Simulation summary

r2SCAN+U predicts that cubic perovskite TiLaO3 has a Bader partial charge averaged over La sites of 2.06 e, a Bader partial charge averaged over Ti sites of 2.11 e and a Bader partial charge averaged over O sites of -1.39 e. r2SCAN predicts that InPd3P in P1, triclinic has a Bader partial charge averaged over Pd sites of -0.23 e, a Bader partial charge averaged over In sites of 0.76 e and a Bader partial charge averaged over P sites of -0.07 e. r2SCAN predicts that Co2CaN2 in I4/mcm, tetragonal has a Bader partial charge averaged over Ca sites of 1.48 e, a Bader partial charge averaged over Co sites of 0.55 e and a Bader partial charge averaged over N sites of -1.29 e. r2SCAN predicts that Pd2Au6Al in C2/m has a Bader partial charge averaged over Pd sites of -0.51 e, a Bader partial charge averaged over Au sites of -0.17 e and a Bader partial charge averaged over Al sites of 2.02 e. r2SCAN predicts that Co2HfSc in Fm-3m, cubic has a Bader partial charge averaged over Sc sites of 1.48 e, a Bader partial charge averaged over Hf sites of 1.30 e and a Bader partial charge averaged over Co sites of -1.39 e. r2SCAN gives Sc2AgSn4 in I4/mmm a Bader partial charge averaged over Sc sites of 1.45 e, a Bader partial charge averaged over Ag sites of -0.45 e and a Bader partial charge averaged over Sn sites of -0.61 e. r2SCAN gives Pt2Pd3Ba8 in C2/m, monoclinic a Bader partial charge averaged over Ba sites of 0.99 e, a Bader partial charge averaged over Pd sites of -1.50 e and a Bader partial charge averaged over Pt sites of -1.69 e. r2SCAN gives Sn2IrNi in Pnnm, orthorhombic a Bader partial charge averaged over Ni sites of -0.26 e, a Bader partial charge averaged over Ir sites of -1.11 e and a Bader partial charge averaged over Sn sites of 0.69 e.